crystal, space group, case, method, result
C8H6BrN3O2, P-1, biaxially strained by +2.4% in the (001) plane, HSE06+D3(BJ), computed direct band gap 3.996 eV
Y4Au3Sb, I4/mmm, -, hybrid DFT (HSE06), density of electronic states g(E) within roughly 0.2 eV on either side of the Fermi level 0.521 states/eV per atom; elastic modulus C11 116.3 GPa; elastic modulus C12 60.31 GPa; elastic modulus C13 63.86 GPa; elastic modulus C33 121.1 GPa; elastic modulus C44 -109.0 GPa
RuCo2CuAl4, I4/mmm, biaxially strained by -0.75% in the (001) plane, DFT (r2SCAN), V/N 12.1 Å^3/atom
Zn2GaMg, Pmma, +1% uniaxial strain parallel to [001], HSE12s+SOC, computed electronic band gap 0.00 eV
Ti2CoCu, P4/mmm, on the lattice of Ti2CoAu, v2-sregTM, computed electronic band gap 0.00 eV
Mn3Pt5, P2/m, biaxially strained by +0.5% in the (001) plane, DFT (r2SCAN), density of electronic states g(E) within roughly 0.4 eV on either side of the Fermi level 0.515 states/eV per atom; maximum local spin moment 3.981 Bohr magnetons
Hf5ZrSe8, P1, +1% uniaxial strain parallel to [001], WC, computed electronic band gap 0.00 eV
LaIr2In2, I4/mmm, -, DFT (r2SCAN), density of electronic states g(E) within roughly 0.2 eV on either side of the Fermi level 0.498 states/eV per atom; Hill shear modulus 18.97 GPa; polycrystalline Young's modulus (Hill) 53.86 GPa; elastic modulus C11 134.0 GPa; elastic modulus C12 103.3 GPa; elastic modulus C13 89.96 GPa
Ba2Ag2Te2Se, C2/m, -, MACE-MPA-0+D3(BJ) (machine-learned potential), V/N 33.1 Å^3/atom
In2Ga2STe5, Cm, biaxially strained by +1.5% in the (100) plane, DFT (LDA), density of electronic states g(E) within roughly 0.2 eV on either side of the Fermi level 0.099 states/eV per atom
Nb2GaSn3, Fdd2, -, PET-MAD-S 1.6 (machine-learned potential), wavenumber of the lowest-lying optical phonon at the Brillouin zone centre (negative if imaginary) 33.87 cm-1
CoCu3Al6, P3m1, -, DFT (PBEsol), E_form -0.32 eV/atom